* BaGa2Te4 [Cccm]: GGA-PBEsol conduction-band effective mass 0.22 m_0
* C2H8Cl2N4Se2Zn [P-1]: mBJ (remark: doubtful) conduction-band effective mass 7.78 m_0
* Ba3Hf2S7 [I4/mmm], +3.6% shear strain between [110] and [001]: MS1 conduction-band effective mass 0.27 m_0
* C4F6I2Te [C2/c]: HSE06+D3(BJ) conduction-band effective mass 2.43 m_0